Calculations on Sc2Sn in P63/mmc with DFT (r2SCAN) yield a formation energy of -0.64 eV per atom.
With r²SCAN+rVV10, we obtain for C15H15MnN5O4 in #2 a formation energy of -0.28 eV per atom.
With DFT (r2SCAN), we obtain for Eu2Au3In4 in #189 a formation energy of -0.66 eV per atom.
Calculations on SrPt2Al in R-3m with DFT (r2SCAN) yield a formation energy of -1.05 eV per atom.
With DFT (r2SCAN), we obtain for Pt2Ag3 in #6 a formation energy of -0.03 eV per atom.
Calculations on Co3O2F4 in P21/c with r²SCAN+U yield a formation energy of -1.84 eV per atom.
Calculations on NiPt8Au2 in #12 with DFT (r2SCAN) yield a formation energy of 0.00 eV per atom.
With DFT (r2SCAN), we obtain for RbYSiO4 in #11 a formation energy of -3.13 eV per atom.
Calculations on Nb3VC2P2 in P3m1 with DFT (r2SCAN) yield a formation energy of -0.84 eV per atom.
With DFT (r2SCAN), we obtain for Hf4AlGeC2 in #187 a formation energy of -0.83 eV per atom.
With DFT (r2SCAN), we obtain for La8Sn5P in #82 a formation energy of -1.00 eV per atom.
Calculations on Tl2MgHfO6 in #146 with DFT (r2SCAN) yield a formation energy of -2.07 eV per atom.
With DFT (r2SCAN), we obtain for CuCo3S8 in #148 a formation energy of -0.38 eV per atom.
With DFT (r2SCAN), we obtain for Pr5O4(TeO3)2Br3 in #12 a formation energy of -2.73 eV per atom.
With DFT (r2SCAN), we obtain for NbMnGe in P4/nmm a formation energy of -0.38 eV per atom.
Calculations on Mg4Au5Al in #123 with DFT (r2SCAN) yield a formation energy of -0.55 eV per atom.